Simulation summary

compound  symmetry  case  method  remark  highest optical phonon frequency at Γ [cm⁻¹]
KLaTe4  P4/nbm, no. 125  -  DFT-r2SCAN  without LO-TO splitting  179
La4Au3Ag  Pmm2, no. 25  -  SevenNet-0 (machine-learned potential)  without LO-TO splitting  101
La4AsTe7  P-4m2, no. 115  -  DFT-PBEsol  without LO-TO splitting  163
MnC18N5H16O4  P-1  +3% uniaxial strain along [001]  rVV10  without LO-TO splitting  3118